First-principles data

* C$_{15}$H$_{22}$O (P2$_1$): r²SCAN+rVV10 rigidity modulus 4.7 GPa, elastic modulus 12.4 GPa, Poisson's ratio σ 0.33, calculated density 1.20 g cm⁻³, hydrostatic bulk modulus 11.7 GPa, A$_U$ 0.62
* TiPtCuAu (I-4m2): r²SCAN electric field gradient V$_{zz}$ at Ti 0.43 ×10²¹ V/m², quadrupole asymmetry parameter for titanium 0.00, Ti quadrupolar coupling magnitude 2.57 MHz, highest nuclear quadrupole resonance frequency of titanium 0.550 MHz, electric field gradient V$_{zz}$ at Cu -0.55 ×10²¹ V/m², quadrupole asymmetry parameter for copper 0.00
* Zr$_4$MoC$_5$ (R$\bar{3}$m): r²SCAN B$_0$ 252 GPa
* ordered AgGa$_{1.5}$Al$_{1.5}$ (C2/m): r²SCAN unscreened Drude plasma energy 7.87 eV, minimum principal-axis bare plasma energy ħω_p,min 6.19 eV, energy of the lowest plasmon mode 13.60 eV, plasmonic figure of merit −ε′/ε″ at 633 nm 1.2, solar absorptance α$_s$ (opaque) 17 %, T$_{vis}$ of a 10 nm film 12 %
* Na$_4$IrO$_5$ (P$\bar{1}$): r²SCAN avg. spin mag. moment per Ir (own + induced) 2.87 Bohr magnetons
* La2Co2Ni15 (R-3m): r²SCAN first-neighbor distance r(Co–Co) 2.29 angstrom, first-neighbor distance r(Ni–Ni) 2.37 angstrom, shortest La–Ni distance 3.00 angstrom
* Cs3Ba2US6 (C2/m): r²SCAN+rVV10 energy separation to the next valence band of the same spin 0.54 eV, energy separation between the spin-up and spin-down valence-band maxima 0.60 eV
* K2SrCdI6 (R3): r²SCAN+rVV10 electric field gradient V$_{zz}$ at Sr 0.69 ×10²¹ V/m², quadrupole asymmetry parameter for strontium 0.00, Sr quadrupolar coupling magnitude 5.10 MHz, highest nuclear quadrupole resonance frequency of strontium 0.850 MHz, electric field gradient V$_{zz}$ at Cd 0.34 ×10²¹ V/m², quadrupole asymmetry parameter for cadmium 0.00
* RaLa$_3$Sc$_4$O$_{11}$(OH) (Pm): r²SCAN 5d orbital population per La atom (occupied states) 1.2, occupied La 5d band center relative to the valence band maximum -2.18 eV, 4f orbital population per La atom (occupied states) 0.2, occupied La 4f band center relative to the valence band maximum -1.36 eV, 3d orbital population per Sc atom (occupied states) 1.2, occupied Sc 3d band center relative to the valence band maximum -2.20 eV
* K$_2$Tl$_2$CdCl$_6$ (C2/m): r²SCAN+rVV10 electric field gradient V$_{zz}$ at Cd 1.48 ×10²¹ V/m², quadrupole asymmetry parameter for cadmium 0.36
* Hf$_3$Rh$_2$Cu (P4/mmm): r²SCAN CIELAB lightness L* 76, CIELAB red-green coordinate a* 2, colour coordinate b* 20, metric chroma C*$_{ab}$ 20
* LuAlO3 (Cmcm): r²SCAN + spin-orbit coupling magnitude of the valence-band spin splitting 0.00 meV, linear spin-splitting coefficient for holes 0.00 eV Å, magnitude of the conduction-band spin splitting 0.00 meV, linear spin-splitting coefficient of the conduction band 0.00 eV Å
* C$_7$H$_6$BNO$_2$ (P2$_1$/c): r²SCAN+rVV10 distance to the convex hull 244 meV/atom, atomization energy per atom 5.36 eV per atom, calculated density 1.50 g cm⁻³
* NaEuCl$_4$ (P2/c): r²SCAN+rVV10 volume magnetization μ$_{0M}$ 0.43 T
* Ti$_2$Au (I4/mmm): r²SCAN B$_0$ 147 GPa
* Y$_5$GaS$_4$ (I4/m): r²SCAN ε′(633 nm) -0.56, Im(ε) at 633 nm 9.2